- monoclinic HfO2 in P21/c, interstitial H next to interstitial N, net spin 0 μB at charge +2 and 1 μB at charge +1, in a metastable form at charge +2: HSE06 (remark: one charge is never the lowest (negative U); one vibration describes it poorly; from an extrapolated curve; such barriers missed their lab check, and real ones can be far lower) classical electron capture barrier at charge +2 from the configuration coordinate diagram 0.08 eV
- beta-N4Si3, Ag dopant on a Si site (Ag_Si), total spin moment of 3 μB in the 0 charge state and 2 μB in the -1 charge state: r²SCAN (remark: from an extrapolated curve; such barriers missed their lab check, and real ones can be far lower) classical hole capture barrier at charge -1 from the configuration coordinate diagram 0.01 eV, Marcus-theory energy barrier to hole capture, initial charge -1 0.00 eV